Calculated properties

Formula	Space group	Theory	Remark	Result
thallic arsenate (111) surface	Cmcm	r²SCAN+rVV10	perhaps lowered by a distortion	surface formation energy 0.81 J/m2
SrSc6Hf7N14	R-3	r2SCAN	-	bulk modulus 228 GPa
Li2SiN2	I-42d	r2SCAN	-	formation energy per atom -1.07 eV/atom
BiZnO2Cl	P21/m	r²SCAN+rVV10	-	net spin moment 0.00 Bohr magnetons per atom